Calculated properties

r²SCAN predicts that HfIrGe [P-62m] has a formation energy of -0.89 eV per atom.

r²SCAN predicts that TaNbGaC [P-3m1, #164] has an interband part of Im ε(ω) at a photon energy of 3 eV of 19 and an interband part of Im ε(ω) at a photon energy of 5 eV of 11.